| Compound | Case | Theory | Remark | Solute segregation energy, referenced to an interstitial site in bulk Mo (negative values favour segregation) [eV] |
|---|---|---|---|---|
| H solute at the Mo(110)∥BLG coincidence-lattice interface | most stable interstitial site, one solute atom per 1.12 nm², matched at 16:22 surface cells, rotated by 6.2°, graphene strained by -0.1% and -2.6% | r2SCAN+rVV10 | not checked against measurements; an idealized interface, with no sites tried inside the graphene | -1.04 |